Calculated properties

## Si2BAs in I-42d, holes
HSE06 + spin-orbit coupling results
S (900 K, doping 1e+18 cm⁻³): 93 uV/K
S (900 K, doping 1e+19 cm⁻³): 403 uV/K
S (900 K, doping 1e+20 cm⁻³): 264 uV/K
S (900 K, doping 1e+21 cm⁻³): 109 uV/K

## GaVO$_4$ (gallium vanadate) in No. 63, O 1s level, reference: IrO2, in space group 136
r²SCAN results
E$_B$ measured from E$_{VBM}$: 528.18 eV
core-level shift: -1.82 eV
initial-state term of the binding energy shift ΔE$_B$: -3.16 eV
final-state contribution to the core-level shift: 1.34 eV

## Ag$_4$HfTe$_4$ in No. 121, for T = 300 K
r2SCAN+rVV10 results
a-axis lattice thermal conductivity of a single 100 nm grain: 0.57 W/mK
intragrain lattice thermal conductivity along b for a grain size of 100 nm: 0.57 W/mK
lattice thermal conductivity along the c axis within a single 100 nm grain: 0.36 W/mK

## LaAgSeS in No. 166, mobile electrons
HSE06 + spin-orbit coupling results
highest power factor normalised by the relaxation time at 300 K: 4.4 ×10¹⁰ W/(m K² s)
highest power factor normalised by the relaxation time at 600 K: 14 ×10¹⁰ W/(m K² s)
highest power factor normalised by the relaxation time at 900 K: 26 ×10¹⁰ W/(m K² s)

## Y3In5 in Cmcm
r²SCAN results
resistivity temperature coefficient α at 300 K: 0.35 % per K
specific electrical resistance at 77 K: 8.9 micro-ohm cm
lowest 8 nm nanowire resistivity among the three axes at 300 K: 64 micro-ohm cm
300 K current-weighted mean free path of conduction electrons: 5.8 nm
Drude scattering time τ at 300 K: 11 fs
electronic contribution to the thermal conductivity at 300 K (Wiedemann–Franz law): 16 W/mK

## Ag$_3$Hg$_2$In$_3$Te$_8$ in No. 81
r2SCAN + spin-orbit coupling results
remark: The undoped crystal's own electrons and holes change the coefficient by 10 μV/K or more up to 10¹⁸ per cm³ at 300 K, up to 10¹⁹ at 600 K and up to 10¹⁹ at 900 K, and the second set's often at heavier doping and lower temperature too. Those values, of which some even have their sign reversed, hang on the gap, and on giving electrons and holes the same relaxation time. r2SCAN usually makes a gap too narrow. HSE06 gives these bands a gap of 0.48 eV
intrinsic conductivity normalised by the relaxation time τ at 300 K: 0.099 ×10¹⁸ per Ω m s
intrinsic conductivity normalised by the relaxation time τ at 600 K: 0.57 ×10¹⁸ per Ω m s
intrinsic conductivity normalised by the relaxation time τ at 900 K: 1.3 ×10¹⁸ per Ω m s

## La$_2$Pt$_2$O$_5$ in No. 84
r²SCAN results
vib. free energy (50 K): 56 meV per atom
vib. free energy (100 K): 54 meV per atom
vib. free energy (200 K): 42 meV per atom
vib. free energy (298 K): 22 meV per atom
vib. free energy (600 K): -78 meV per atom
vib. free energy (1000 K): -266 meV per atom

## SnGeO3 in R-3, at 300 K
r2SCAN+rVV10 results
phonon frequency at which cumulative κ$_{lat}$ reaches 50% of the total: 47 cm^-1
phonon frequency at which cumulative κ$_{lat}$ reaches 90% of the total: 112 cm^-1

## InRuO$_4$ in No. 13
r2SCAN and HSE06 results
highest polar LO phonon frequency: 766 cm^-1

## soda niter (sodium nitrate), holes in the valence band
HSE06 + spin-orbit coupling results
remark: The holes are so heavy that they may hop rather than move in bands, which the calculation assumes
S (300 K, doping 1e+18 cm⁻³): 884 uV/K
S (300 K, doping 1e+19 cm⁻³): 686 uV/K
S (300 K, doping 1e+20 cm⁻³): 487 uV/K
S (300 K, doping 1e+21 cm⁻³): 288 uV/K

## Zr$_3$GeO$_8$ in No. 121
r²SCAN results
remark: signs depend on the cell's orientation
NLO coefficient d14: 3.84 pm/V

## Sr2SnN2 in Cmce, at 300 K
r²SCAN results
force from third-order IFCs as % of that from second-order IFCs at classical thermal displacements: 19
percent of heat-carrying phonon scattering due to four-phonon processes: 8
percent of lattice heat conduction due to interband phonon tunneling: 6

## Gd$_3$InN in No. 221
r²SCAN results
1D u$_{rms}$(Gd) at 0 K: 0.035 Å
1D u$_{rms}$(In) at 0 K: 0.039 Å
1D u$_{rms}$(N) at 0 K: 0.060 Å

## CaMg2As2 in P-3m1
r²SCAN results
mean LO phonon frequency ω$_{LO}$: 33 meV

## Fe$_2$(SeO$_4$)$_3$ (iron(III) selenate) in No. 14
r2SCAN+U and HSE06 results
static dielectric constant: 10

## AgAuGa$_2$Te$_4$ in No. 82
r2SCAN + spin-orbit coupling results
remark: The undoped crystal's own electrons and holes change the coefficient by 10 μV/K or more up to 10¹⁸ per cm³ at 300 K, up to 10¹⁹ at 600 K and up to 10¹⁹ at 900 K, and the second set's often at heavier doping and lower temperature too. Those values, of which some even have their sign reversed, hang on the gap, and on giving electrons and holes the same relaxation time. r2SCAN usually makes a gap too narrow. HSE06 gives these bands a gap of 0.58 eV
ratio of a-axis electrical conductivity to relaxation time at 300 K without doping: 0.031 ×10¹⁸ per Ω m s
ratio of a-axis electrical conductivity to relaxation time at 600 K without doping: 0.34 ×10¹⁸ per Ω m s
ratio of a-axis electrical conductivity to relaxation time at 900 K without doping: 0.95 ×10¹⁸ per Ω m s
undoped electrical conductivity over relaxation time along the c axis at 300 K: 0.048 ×10¹⁸ per Ω m s
undoped electrical conductivity over relaxation time along the c axis at 600 K: 0.45 ×10¹⁸ per Ω m s
undoped electrical conductivity over relaxation time along the c axis at 900 K: 1.2 ×10¹⁸ per Ω m s